First-principles data

* wurtz-stannite Cu2HgSiS4, Nb_{Si}, 1 in 4: GW (G₀W₀@r2SCAN) calculated widest band gap in the vicinity of the Fermi level 0.577 eV
* AgCu3 in R-3m, (11-20) surface, 6.6 Å film: r2SCAN+D3(BJ)-ATM (remark: doubtful) N(E) within ~0.2 eV of EF 0.251 states/eV per atom
* Sr2SbSnP in P21/m, monoclinic: r2SCAN meta-GGA atomic volume 33.7 A^3/atom
* (110) Sc4ZrAg5 surface in P4/mmm, tetragonal, 4.7 Å film: r2SCAN+D3(BJ)-ATM surface energy γ 1.45 J/m2
* tetragonal AIS: ωB97X calculated widest band gap in the vicinity of the Fermi level 5.662 eV, calculated ε(lowest unoccupied) − ε(highest occupied) 5.662 eV [experimental value: band gap 1.87 eV (chalcopyrite, 300 K)]
* MgCdTe2 in Cm, monoclinic: sX-LDA hole conductivity effective mass (directional harmonic mean) 0.323 m_0
* CaPtGe in P31m, trigonal, V_{Pt}× (next to 3 Ca and 6 Ge), 27-atom cell: r2SCAN meta-GGA average displacement of first-nearest-neighbor atoms away from the defect site 0.002 Å, maximum change in position of a host atom 0.442 Å
* SbSeCl in P21/m, monoclinic, V_{Se}×, 24-atom cell, from the pure elements: HSE06+D3(BJ) (remark: doubtful: it includes the strain energy of another functional's geometry) defect formation enthalpy ΔHf 1.11 eV
* La2W2O9 in P-1, triclinic, Ti_{La} (site 1 of 2), 1 in 4: HSE06 hybrid DFT ΔE_sub 4.05 eV
* TeAsCl in P63mc, hexagonal, 2D sheet, 1 layer: mBEEF (remark: doubtful: it includes the strain energy of another functional's geometry) enthalpy of formation -0.33 eV/atom
* VRu2Zn in P4/mmm, tetragonal, Hf_{V}, 12.5% Hf: r2SCAN meta-GGA N(E) within ~0.4 eV of EF 0.692 states/eV per atom
* Co2Ag2Cu in R3m, (11-20) surface, 8.0 Å film: r2SCAN meta-GGA work function 4.17 eV
* Co3Cu4 in R3m, Au substituting for Cu (site 3 of 4), 25% Au: PBEsol+DMFT largest lasting magnetic moment of any d shell in the paramagnetic regime 1.086 μ_B, highest instantaneous on-site magnetic moment of the d electrons 1.684 μ_B
* GaAlP2 in R-3m, (11-20) surface, 9.6 Å film: DFT-LDA ionization potential (IP) 5.34 eV
* Hf2CrSi2 in P4/mbm, tetragonal, Cu_{Cr}, 1 in 6: PET-OMat-S (machine-learned potential) ΔE_sub 0.08 eV
* Hf5Zn3 in P4/mmm, neutral Zn vacancy (8-fold site), 32-atom cell: r2SCAN meta-GGA N(E) within ~0.4 eV of EF 0.606 states/eV per atom
* Cu4O3 in I41/amd, tetragonal, Br_{O} (site 1 of 2), 1 in 12: r2SCAN meta-GGA N(E) within ~0.4 eV of EF 0.407 states/eV per atom, spin polarization near the Fermi level 2.74 %, net spin magnetisation per cell 5.46 μ_B, largest on-site spin moment 0.586 μ_B
* (010) Zr2Mo3Si4 surface in P21/c, monoclinic, 13.4 Å film: r2SCAN meta-GGA N(E) within ~0.2 eV of EF 0.555 states/eV per atom
* Au4AgCu2Sn5 in P3m1, trigonal, V_{Sn}× (site 4 of 5), 36-atom cell: r2SCAN meta-GGA average displacement of first-nearest-neighbor atoms away from the defect site -0.042 Å, maximum change in position of a host atom 0.119 Å
* HfMn8Al3 in P3m1, trigonal, Sn_{Al} (next to 3 Al, 1 Hf and 12 Mn), 1 in 9: r2SCAN+rVV10 (remark: doubtful) N(E) within ~0.4 eV of EF 0.764 states/eV per atom, spin polarization near the Fermi level -35.81 %, net spin magnetisation per cell 21.81 μ_B, largest on-site spin moment 3.280 μ_B
* ZrRhPdAu in Pmmm, orthorhombic, V_{Au}×, 32-atom cell, from the pure elements: MACE-MPA-0 (machine-learned potential) defect formation enthalpy ΔHf 1.95 eV
* (11-20) Cs2SiH6 surface in P-3m1, trigonal, 11.5 Å film: DFT-LDA ionization potential (IP) 3.81 eV
* VCl2I in Amm2, orthorhombic, I_{Cl}× (site 2 of 3), 32-atom cell: HSE06+D3(BJ) N(E) within ~0.4 eV of EF 0.002 states/eV per atom, net spin magnetisation per cell 16 μ_B, largest on-site spin moment 1.880 μ_B
* (10-11) Ti7Co6 surface in R-3m, rhombohedral, 12.5 Å film: vdW-DF-C09 N(E) within ~0.2 eV of EF 1.252 states/eV per atom
* LiVO2 in I41/amd: PBEsol+DMFT largest lasting magnetic moment of any d shell in the paramagnetic regime 1.640 μ_B, highest instantaneous on-site magnetic moment of the d electrons 2.069 μ_B
* (100) LaSc2Al2 surface in P4/mbm, tetragonal, 17.0 Å film: GGA-PBEsol N(E) within ~0.2 eV of EF 1.095 states/eV per atom
* TaRuCo2 in I4/mmm: v2-sregTM N(E) within ~0.2 eV of EF 0.726 states/eV per atom, average Fermi velocity 3.305 10⁵ m/s
* Ga5Al2As5Sb2 in P1: HSE06 hybrid DFT calculated widest band gap in the vicinity of the Fermi level 1.340 eV, calculated ε(lowest unoccupied) − ε(highest occupied) 1.340 eV
* (001) moly disilicide surface in Pnma, orthorhombic, 12.5 Å film: HISS calculated bandgap energy 0.00 eV
* Ba2Ag2NiO2Se2 in I4/mmm, tetragonal, Sb_{Se}, 1 in 8: HSE06 hybrid DFT (remark: doubtful: the cells may be in different spin or electronic states, so their differences needn't come from the stated change) net spin magnetisation per cell 6.013 μ_B
* ZnSi3O7 in Cc, monoclinic, Si_{Zn}×, 44-atom cell: HSE06 hybrid DFT calculated widest band gap in the vicinity of the Fermi level 4.613 eV, calculated ε(lowest unoccupied) − ε(highest occupied) 4.613 eV
* (010) HCdOF surface in Pmn21, orthorhombic, 11.0 Å film: GGA-PBEsol electron affinity 4.77 eV